A neutral cobalt-on-silicon antisite defect (Co_Si) in CoMnSi₂ in P4/mmm, tetragonal (32-atom host supercell, chemical potentials taken from the elemental phases) was studied in r²SCAN, where its formation energy E_f equals 0.88 eV.
The (101) face of Mg₂Sn₅ in P4/mbm, tetragonal (film thickness 7.7 Å) was studied in r²SCAN+D3(BJ)-ATM (remark: doubtful: it includes the strain energy of another functional's geometry), where its surface energy γ equals 0.64 J m⁻².